DFT results

- orthorhombic TbCu3Te3 in Pnnm, #58: r²SCAN theoretical density 7.20 g/cm3, E_compound − E_competing phases 11 meV atom⁻¹; vs expt.: TbCu3Te3 (trigonal, P-3): density 7.083 g/cm³ (pycnometric)
- K2HgO2 in I4/mmm: r²SCAN theoretical density 4.87 g/cm3, E_compound − E_competing phases -224 meV atom⁻¹, cohesive energy 2.77 eV atom⁻¹
- orthorhombic SrAg2GeSe4 in I222, #23: r²SCAN theoretical density 5.57 g/cm3, E_compound − E_competing phases -8 meV atom⁻¹, cohesive energy 3.49 eV atom⁻¹
- trigonal Ag8Al7TaO16 in P-3m1, #164: r²SCAN theoretical density 6.62 g/cm3, E_compound − E_competing phases 158 meV atom⁻¹, cohesive energy 5.25 eV atom⁻¹, D(E_F) 0.16 per eV per atom
- face-centered cubic Ir, spin-restricted: r2SCAN+rVV10 theoretical density 22.67 g/cm3, cohesive energy 7.60 eV atom⁻¹, D(E_F) 0.859 per eV per atom; vs expt.: Ir (Fm-3m): density 22.4 g/cm³ (298 K, rounded value), cohesive energy 6.93 eV per atom (sublimation energy)
- rhombohedral CdGaSbTe in R3m, #160: GGA-PBEsol theoretical density 5.74 g/cm3, E_compound − E_competing phases 34 meV atom⁻¹, D(E_F) 0.00 per eV per atom
- monoclinic In2TeSe2 in Cc, #9: r²SCAN theoretical density 5.31 g/cm3, E_compound − E_competing phases 16 meV atom⁻¹, cohesive energy 3.03 eV atom⁻¹
- cubic Cs16ClF15 in Fm-3m, #225: r²SCAN theoretical density 5.09 g/cm3, E_compound − E_competing phases 83 meV atom⁻¹, cohesive energy 3.52 eV atom⁻¹
- rhombohedral K4CaF6 in R-3c, #167: r²SCAN theoretical density 2.62 g/cm3, E_compound − E_competing phases 29 meV atom⁻¹, cohesive energy 4.24 eV atom⁻¹
- Cu7GaAl4 in P-1: r²SCAN theoretical density 6.78 g/cm3, E_compound − E_competing phases 38 meV atom⁻¹, cohesive energy 3.88 eV atom⁻¹, D(E_F) 0.19 per eV per atom
- tetragonal InAlBi2 in I-42d, #122: r2SCAN+rVV10 theoretical density 6.69 g/cm3, E_compound − E_competing phases 13 meV atom⁻¹, cohesive energy 2.87 eV atom⁻¹, D(E_F) 0.00 per eV per atom
- alpha-Rh2O3: r²SCAN theoretical density 7.97 g/cm3, E_compound − E_competing phases 7 meV atom⁻¹, cohesive energy 4.77 eV atom⁻¹; vs expt.: density 8.2 g/cm³ (hexagonal, 298 K)
- tetragonal YCo2B2 in I4/mmm, #139: r²SCAN theoretical density 6.46 g/cm3, E_compound − E_competing phases -48 meV atom⁻¹, cohesive energy 5.70 eV atom⁻¹, D(E_F) 0.30 per eV per atom
- hexagonal Zr2Co12Si7 in P-6, #174: r²SCAN theoretical density 7.21 g/cm3, E_compound − E_competing phases 8 meV atom⁻¹, cohesive energy 5.27 eV atom⁻¹, D(E_F) 0.57 per eV per atom
- SnGe2Si in I-42d: GGA-PBEsol theoretical density 4.95 g/cm3, E_compound − E_competing phases 42 meV atom⁻¹
- rock-salt MnO: r2SCAN+U theoretical density 5.38 g/cm3, E_compound − E_competing phases -60 meV atom⁻¹; vs expt.: density 5440 kg/m³ (293 K)